Q: What does r²SCAN with half a core hole give for an O atom (neighbours Zn at 1.85 Å (which has 4 O), Zn at 1.96 Å (4 O), In at 2.04 Å (5 O)) in a-InGaZnO₄ at a low density of 5.24 g/cm³ (quenched, defect-free, sample ID 4, 1 eV broadening applied, energy calibrant: measured ZnO peak) (remark: such values missed their lab check; a learned potential made the glass)?
A: The rising-edge energy at 0.25 Mb in the O K-edge absorption spectrum is 531.26 eV, the spectral centroid Ec of the oxygen K-edge absorption in the range 528 to 548 eV is 539.06 eV, the 1st peak energy in O K-XANES (of 3 peaks) is 535.5 eV, the absorption peak position E_peak at the O K edge (peak 2 of 3) is 540.3 eV and the oxygen K-edge NEXAFS peak position (3rd peak out of 3) is 544.4 eV.